Calculated properties

With r²SCAN, we obtain for substitutional N on the As site at the As-core 30° Shockley partial in cubic GaAs (gallium arsenide) (F-43m) (Burgers vector 1/6⟨112⟩, line along ⟨110⟩, glide plane (111), core structure: glide set, with its core atoms paired along the line, one defect per 16.0 Å of line) (remark: this method missed its lab check in Si) a binding energy to the dislocation in charge state 0 (positive = attractive) of 0.63 eV.
Calculations on an F atom (in C5H3F6O2; bonded to C; one of 6 alike) of reacted hexafluoroacetylacetone (enol) (turned into C5H3F6O2 (with H from the slab, on Si)) on dimerized Si(100) (2×1) with a monolayer of H, one on each dimer atom (coverage 0.85 per nm²) with r2SCAN ΔSCF on r2SCAN+rVV10 geometries (remark: not checked against measurements; other products may be lower) yield a core-level F 1s binding-energy shift relative to F bonded to C in gaseous Hhfac, a mean over 6 such atoms of -1.70 eV, an initial-state part of the F 1s shift (relative to F bonded to C in gaseous Hhfac, a mean over 6 such atoms) of -0.87 eV and a final-state (screening) part of the F 1s shift (relative to F bonded to C in gaseous Hhfac, a mean over 6 such atoms) of -0.83 eV.
Calculations on the band of the O-H stretch of hydrogen-bonded OH bonded to Si (the higher in wavenumber of 2 such; one mode per cell) at the reacting site after the step O-H* + SiMe3(OEt) → O-SiMe2(OEt)* + CH4 on alpha-cristobalite SiO2 (101) surface carrying 4.9 × 10¹⁴ single silanols/cm² (1.6 nm² cell) with GGA-PBEsol (remark: not checked against measurements; the product may have lower forms; rough, from few k-points) yield an absolute IR intensity A per cell (E ∥ surface, both directions summed) of 460 km/mol.
Calculations on the surface reaction cyclo[C(CH2CH3)(SiCl2)CHCHCHCH](ads) → cyclo[C(CH2CH3)(SiCl)CHCHCHCH](ads) + Cl(ads) on CoSi2(110) with mixed Co/Si termination with r2SCAN+rVV10//rev-vdW-DF2 (remark: the same calculation in rev-vdW-DF2 missed its lab check) yield an ETS − EIS, with the adsorbed reactant as initial state of 0.36 eV.
Calculations on the P–P complex (P_N–P_N) in wurtzite GaN (P6_3mc) (charge 0, Cs symmetry, local vibrational mode: the 3rd highest of 4, in a phonon gap) with RPBE at r2SCAN's lattice (remark: its lab check passed, but had no case like this) yield a harmonic vibrational frequency of 474 cm^-1.
With r2SCAN-D4//ωB97X-D3(BJ), we obtain for the gas-phase dissociative electron attachment e⁻ + CoFCl(tmeda) → CoF(tmeda) + Cl⁻ (tmeda: tetramethylethylenediamine) (remark: not checked against measurements) a reaction threshold energy from thermochemistry at 0 K of 0.86 eV.
With HSE, we obtain for Cl on O's site next to F on O's site in monoclinic ZrO2 (P21/c) (charge +1, spin 1/2, on the O site with 3 Zr at a mean 2.09 Å and the O site with 3 Zr at a mean 2.09 Å, about C1 symmetry, nucleus: F with 3 Zr at 2.17 to 2.30 Å, part of the defect, 2.3 Å from the atom with the most spin) a net spin within the atom's Voronoi cell of 0.038 electrons and a Np↑ − Np↓ in the atom's PAW sphere of 0.004 electrons.
Calculations on the reaction in which H2O2 oxidizes the Ge–Si bond of Ge(OSiH3)(SiH3)2-SiH3, a molecular model of SiGe underneath its native oxide, in water (3 further explicit waters, etchant at 1 mol/L, multistep oxidation) with LC-ωPBE-D3(BJ)/SMD//B3LYP-D4 (remark: this method missed its lab check; ωB97M-V's barriers for Ge and SiGe are far above those from measured etch rates) yield a log10 k (Eyring, per bond, k in s⁻¹, 25 °C, 1 M etchant) of -8.9.
Calculations on a surface Hf atom (bonded to 5 F and 2 O, and to N of the adsorbate; 1.1 Å below the adsorbate-free surface's top heavy atom) beside intact adsorbed Zr(NMe2)4 on F-terminated m-HfO2(-111) (18.3 F nm⁻²) (coverage 0.76 per nm²) with HSE06 ΔSCF on r2SCAN+rVV10 geometries (remark: its lab check passed, but had no case like this; the surface is metastable, as it has a lower form; its calibration, in a metal, may not carry over; a bond of the surface opens; less sure for a transition metal in a compound) yield a binding energy Eb of the hafnium 4f7/2 level with respect to the vacuum level of the surface without adsorbates (calibrated to one measured line) of 25.26 eV.
Calculations on Fe on Ag's site at the 1/2⟨110⟩ edge dislocation in Ag (Fm-3m) (Burgers vector 1/2⟨110⟩, line along ⟨112⟩, glide plane (111), one defect per 9.9 Å of line) with GGA-PBEsol yield a shortest interatomic distance to Fe in the bulk crystal of 2.82 Å, a Löwdin atomic charge on Fe (bulk) of 0.31 e and a local magnetic moment of Fe in the bulk host (Hirshfeld partitioning) of 3.00 Bohr magnetons.
Calculations on the clean Rh(111) surface after uptake of 1.3 S atoms/nm² (0.75 nm² cell) with rev-vdW-DF2//r2SCAN+rVV10 (remark: r2SCAN+rVV10 missed its lab check on level shifts; r2SCAN+rVV10's magnetism here may be an artefact) yield a φ of 5.42 eV and a work function shift with respect to the unmodified surface of -0.03 eV.
Calculations on the band of the rock of CH3 bonded to Si (the highest in wavenumber of 3 such; 3 modes per cell) at the reacting site after the step O-H* + SiMe3(NMe2) → O-SiMe3* + HNMe2 on Si0.5Ge0.5(100) with OH bonded to each dimer's Si and H bonded to its Ge, alternating from side to side along the dimer row (1.2 nm² cell) with GGA-PBEsol (remark: not checked against measurements; one random arrangement of the alloy; the product may have lower forms) yield an IR intensity per cell with the field normal to the surface of 48 km/mol.
Calculations on the Ge–P complex (Ge_Si–P_Si) in β-Si3N4 (net spin 0 μB at charge -1 and 1 μB at charge -2, in a metastable form at charge -2) with HSE06 + one-dimensional multiphonon theory (remark: it has rearranged away from the named sites; one charge is never the lowest (negative U); such values missed their lab check badly, and real capture can be far faster) yield a direct multiphonon electron capture cross-section at room temperature, charge state -1 of 1.2e-19 cm², a direct multiphonon electron capture cross-section at 150 K, charge state -1 of 7.9e-22 cm², a direct multiphonon electron capture cross-section at 450 K, charge state -1 of 1.4e-18 cm², an electron capture coefficient Cn at room temperature by direct multiphonon capture, initial charge state -1 of 1.7e-12 cm³/s and an Eσ for electron capture near 300 K, initial charge state q = -1 of 0.17 eV.
With a mean-field microkinetic model on optB88-vdW//rev-vdW-DF2 (worse than guessing on published processes), we obtain for thermal ALD of NiAl on Al-terminated NiAl(100) from Ni(dmap)2, then Al(CH3)3, then H2 (doses: 10 Pa for 2 s then 100 Pa for 10 s then 100 Pa for 10 s, with 5 s purges, dmap: 1-dimethylamino-2-propoxide) (remark: this model missed its lab check; growth from the precursor alone may be false; the precursor already loosens a ligand as it lands; the model has no sink for the precursor's carbon, so any that stays limits growth; saturation is unsure, as dense layers rebuild the surface; unlimited, CVD-like growth from an endless supply of gas, off the film's composition, with solid Al2O3 favoured; not yet steady) a net Al atom uptake per ALD cycle at 300 °C of 6.4 atoms/nm² and a net Ni atom uptake per ALD cycle at 300 °C of 30000 atoms/nm².
With r2SCAN+rVV10//rev-vdW-DF2, we obtain for SiHCl3 adsorbed on Si-terminated tetragonal MoSi2(112) precovered with 1.8 C6H6 per nm² (1.65 nm² cell) (remark: the same calculation in rev-vdW-DF2 missed its lab check on clean surfaces; the clean surface's cell may differ in width) a ΔΔE_ads vs. clean surface (positive = weaker binding) of -0.19 eV.
With ωB97X-D3(BJ), we obtain for an intermediate of the gas-phase ligand exchange Ir(hfac)(CO)2 + BH3 → IrH(CO)2 + BH2OC(CF3)(CHC(CF3)(O)) (singlet, with both the old and the new bonds; hfac: hexafluoroacetylacetonate) an entropy change from the isolated reactants at 298 K and 1 bar of -136.4 J/(mol K), a r_Ir–B (extra reactant–reactant bond) of 2.31 Å, a Mayer bond order of the additional Ir–B bond between the two reactants of 0.18, a r_Ir–H (extra reactant–reactant bond) of 1.92 Å, a Mayer bond order of the additional Ir–H bond between the two reactants of 0.25 and a Hirshfeld charge of the first reactant fragment of 0.14 e.
With transition-state theory with Eckart tunneling on r2SCAN-D4//ωB97X-D3(BJ), we obtain for the gas-phase abstraction Rh(MeCp)(chd) + F → Rh(cyclo[C(CH2)CHCHCHCH])(chd) + HF (chd: 1,3-cyclohexadiene) (remark: not checked against measurements; in ωB97M-V at 300 °C it's limited by collisions, so only an upper bound; overstated, as the saddle lies below the reactants) a log₁₀ of the second-order rate constant (cm³ molecule⁻¹ s⁻¹) in the infinite-pressure limit at 100 °C of -9.3, a log₁₀ of the second-order rate constant (cm³ molecule⁻¹ s⁻¹) in the infinite-pressure limit at 200 °C of -9.2, a log₁₀ of the second-order rate constant (cm³ molecule⁻¹ s⁻¹) in the infinite-pressure limit at 300 °C of -9.2 and a log₁₀ of the second-order rate constant (cm³ molecule⁻¹ s⁻¹) in the infinite-pressure limit at 400 °C of -9.2.
With r²SCAN, we obtain for a Ga atom (with a share of the trapped electrons; neighbours O at 1.84, 1.96 and 1.97 Å; nearest metal Zn at 2.44 Å; 1.64 Å from the defect) at an O vacancy holding one H (charge -1; as H on metal; the missing O was bonded to 2 Ga and 2 Zn; nearest metals Ga at 1.6 Å, Zn at 1.7 Å, Zn at 2.0 Å, Ga at 2.5 Å and Zn at 3.4 Å) in amorphous InGaZnO4 generated with a cooling rate of 3 K/ps (remark: not checked against measurements; a learned potential made the glass; it may ionize in a larger cell; metals trap two of the electrons, and in HSE06 such forms are almost never as stable as charge +1; without the cell's charged background, about 0.2 eV higher per unit of positive charge; with the core hole its sign may differ) an initial-state gallium 1s core-electron binding energy minus its mean value in the film without defects of -0.20 eV and a change in the atom's initial-state Ga 1s binding energy on introducing the defect of -0.23 eV.
With PBEsol on r2SCAN geometries, we obtain for Ta_i in amorphous InGaZnO4 (Fermi level at mid-gap) (remark: not checked against measurements; a learned potential made the glass; the cell was lower at charge +4, which isn't counted) a most stable charge state of 5 e.
With r²SCAN, we obtain for an O atom (bonded to 2 In and 1 Ga; 1.96 Å from the defect) at interstitial H (charge -1; as a hydroxyl; nearest metals Ga at 2.5 Å, Ga at 2.6 Å, In at 2.8 Å, In at 3.0 Å and In at 3.1 Å) in non-crystalline In-Ga oxide of metal composition In:Ga = 1:2 (remark: such values missed their lab check; a learned potential made the glass; metals trap two of the electrons, and in HSE06 such forms are almost never as stable as charge +1; includes a lasting rearrangement of the glass) a ¹⁷O quadrupole coupling C_Q (eQV_zz/h) of 5.41 MHz and an EFG tensor asymmetry of 0.44.
Calculations on Fe on Be's site in wurtzite BeO (P63mc) (in the growth that favours it most, with chemical potentials relative to the elements of 0 eV for Fe and -3.06 eV for Be) with r2SCAN with HSE06 band edges (remark: an unsure finite-size correction; not checked against measurements) yield a defect formation energy of the -3 charge state for EF at the valence band edge of 26.60 eV and a defect formation energy of the -4 charge state for EF at the valence band edge of 36.54 eV.
Calculations on the water-induced splitting of the Si–N linkage of SiF3-NHSiH3 (a molecular model of silicon nitride) in aqueous media (1 further explicit water, in pure water, associative path) with ωB97M-V/SMD//B3LYP-D4 (remark: this method missed its lab check; ωB97M-V's Si-N barriers are far below those from measured etch rates) yield a maximum Gibbs energy rise from the reactants or any minimum to a later transition state at 25 °C of 56.9 kJ/mol and a log10(k_Eyring/s⁻¹) per bond at 25 °C in pure water of 2.8.
Calculations on V_O with added N near the a-HfO2/a-In2O3 interface (5.4 Å into the amorphous HfO2 from interface 1) with HISS (remark: one site in one model; a nearby site is lower; a lower state of another sort isn't counted; a lower structure may be missing; the passivant doesn't stay bonded at the defect; includes a wider rearrangement of the stack; an unsure charge correction; not checked against measurements) yield an energy change on passivation, atoms exchanged with N2 molecules, Fermi level at midgap of amorphous In2O3 (negative if exothermic) of -0.20 eV and an energy of reaction for passivation from NH3 with 3/2 H2 given off, Fermi energy at midgap of amorphous In2O3 (negative = exothermic) of 1.02 eV.
Calculations on the reaction O-Sn(tBu)(NMe2)2* + H2O → O-Sn(tBu)(NMe2)(OH)* + HNMe2 (co-reactant's ligand exchange; following O-H* + Sn(tBu)(NMe2)3 → O-Sn(tBu)(NMe2)2* + HNMe2; the grafted Sn is bonded to one O of the surface) on hydroxylated rutile SnO2(110) with terminal OH at 4.7 nm⁻² and bridging OH at 4.7 nm⁻² (1.29 nm² cell) with transition-state theory on HSE06-D3(BJ)//r2SCAN+rVV10 (remark: r2SCAN+rVV10 missed its lab check on barriers; a lower path may exist; sensitive to the slab's thickness) yield a log10 of the gas-surface reaction rate in s⁻¹ per free site at a reactant gas pressure of 1 Torr and 100 °C of 2.3, a log10 of the gas-surface reaction rate in s⁻¹ per free site at a reactant gas pressure of 1 Torr and 200 °C of 2.3, a log10 of the gas-surface reaction rate in s⁻¹ per free site at a reactant gas pressure of 1 Torr and 300 °C of 2.2, a log10 of the gas-surface reaction rate in s⁻¹ per free site at a reactant gas pressure of 1 Torr and 400 °C of 2.3, a log10 of the rate coefficient in s⁻¹ for crossing the barrier out of the adsorbed state at 100 °C of 5.9 and a log10 of the rate coefficient in s⁻¹ for crossing the barrier out of the adsorbed state at 200 °C of 7.5.
Calculations on [Hf(C2H4NO2)2(OH)3]⁻ in aqueous solution (pentagonal bipyramidal, singlet, ligand bound by 2 amine N and 2 carboxyl O; ligand, in any protonation state: glycinate) with B3LYP-D4/C-PCM with 12 explicit outer waters yield an avg. d(Hf–O_carboxyl) of 2.231 Å, a ⟨r(Hf–N_amine)⟩ of 2.384 Å, a mean bond length ⟨Hf–OH⟩ of 2.082 Å, a number of hydrogen bonds accepted from the solute by outer-shell water molecules of 3 and a number of hydrogen bonds donated to the solute by outer-shell water molecules of 9.
Calculations on the TS geometry for migration of atomic sulfur into the IrSi(011) surface terminated by Si (axes b < a < c, 1.3 S atoms/nm², between its most stable site on the surface and that up to 2.15 Å deep) with rev-vdW-DF2 (remark: a whole plane shifted sideways, so it may depend on the slab's size; the saddle leads to a state with a displaced host atom) yield a largest atomic displacement in the host lattice of 1.45 Å and an elastic strain energy stored in the host lattice of 3.37 eV.
Calculations on Be incorporated on the Si sublattice (Be_Si) in 3C-SiC (F-43m) (3C polytype, charge 0, spin 1, about C2v symmetry) with HSE yield a total spin population on the Be atoms of 0.14 electrons, a total spin population on the C atoms of 1.78 electrons and a total spin population on the Si atoms of 0.08 electrons.
With r²SCAN, we obtain for Ge incorporated on the Nb sublattice (Ge_Nb) in hexagonal NbB2 (niobium boride) (P6/mmm) a Ge Bader charge of 0.76 e, a local magnetic moment on Ge of 0 Bohr magnetons, a relaxation volume of 3.0 Å^3, a minimum Ge-B distance of 2.44 Å and a minimum Ge-Nb distance of 3.11 Å.
With r²SCAN, we obtain for an O atom (bonded to 3 In and 2 Zn; to 3 In and 1 Zn without the defect; 2.77 Å from the defect) at an O vacancy holding two H (charge +2; as one H on metal and a hydroxyl; the missing O was bonded to 2 In and 2 Zn; nearest metals Zn at 2.2 Å, In at 2.2 Å, Zn at 2.3 Å, In at 2.6 Å and In at 2.9 Å) in non-crystalline In-Zn oxide of metal composition In:Zn = 2:1 (remark: such values missed their lab check; a learned potential made the glass; includes a lasting rearrangement of the glass) a ¹⁷O quadrupole coupling C_Q (eQV_zz/h) of -1.27 MHz and an EFG tensor asymmetry of 0.83.
With rev-vdW-DF2, we obtain for Ir(hfac)(CO)2 adsorbed on Ir(211) precovered with 7.7 O per nm² (1.82 nm² cell, hfac: hexafluoroacetylacetonate) a max. C-F bond length (adsorbate) of 1.36 Å.
With HSE, we obtain for interstitial H near SiO2 on polar Al0.25Ga0.75N faces (2.4 Å into the amorphous SiO2 from interface 1, the metal face, (0001), of Al0.25Ga0.75N against SiO2, bonded to 1 O at charge +1, bonded to 1 Al + 1 Si at charge -1) (remark: one site in one model; one charge is only metastable; the H stays a proton, with its electrons on the stack's own atoms; this method missed its lab check; includes rebonding) a Franck–Condon (vertical) charge transition level, 0 → +1, above the Al0.25Ga0.75N valence band edge of 2.45 eV, an E_relax after vertical transition (0 → +1) of 1.40 eV and an offset ΔQ of the potential energy minima in the configuration coordinate diagram, +1/0 of 11.5 amu^½ Å.
Calculations on Al on the N site (Al_N) in wurtzite AlN (P6_3mc) (charge +4) with r²SCAN (remark: metastable, as the same atoms form a lower defect) yield a 3-atom average of the Al net atomic charge (Bader) at 3.1 Å from the defect center of 2.40 e, a Bader effective charge of an individual N atom at a distance of 3.5 Å from the defect center of -2.39 e, a 2-atom average of the N net atomic charge (Bader) at 3.7 Å from the defect center of -2.39 e, a Bader effective charge of an individual N atom at a distance of 3.9 Å from the defect center of -2.39 e and a Bader effective charge of an individual N atom at a distance of 4.4 Å from the defect center of -2.45 e.